Simulation summary

[DFT (r2SCAN)] Cl_O defect in a-In-Ga-Zn-O with a cation ratio of In:Ga:Zn = 1:3:2, where the host O had one 1.89 Å bond to Ga and three bonds to Zn of 1.99, 1.99 and 2.00 Å (remark: a learned potential made the glass; not checked against measurements; one site in one model; in a larger cell the conduction band may take its electrons; the ion has left its site, so it's more like an interstitial near a neutral vacancy; includes a lasting rearrangement of the glass): Ec − ε(-/+) = -0.93 eV
[ωB97X-D3(BJ)] gaseous MoOF3⁻, triplet, anion of: trifluorooxomolybdenum: ZPE correction = 0.224 eV, ω_min (harmonic) = 79 cm-1, maximum harmonic wavenumber ν̃_max = 1002 cm-1
[B3LYP-D4/C-PCM] the third intermediate in the aqueous cleavage of the Si-N bond of Si(NH2)2F-NHSiH3 (a cluster model of silicon nitride) by water (helped by acetic acid), 3 further explicit waters, etchant at 1 mol/L, associative path; at this point: adduct: Si-N bond distance (bond to the leaving group) = 1.943 Å, internuclear separation R(Si–O) of the new bond = 1.639 Å, ∠(new ligand–central atom–leaving group) = 94 deg
[HSE06 (partly with r2SCAN force constants) + T-matrix and Boltzmann transport] m-hafnium(IV) oxide, Y at the Hf position (Y_Hf), direction-averaged, q = -1, n_def = 1e20 cm⁻³, carrier-phonon scattering not included (remark: the same calculation in r2SCAN missed its lab check on dopants that give free carriers; the defect's scattering is probably a little low; the host's anharmonic force constants fit less well than usual): κL (300 K, defect IFC perturbation only) = 12.5 W/m·K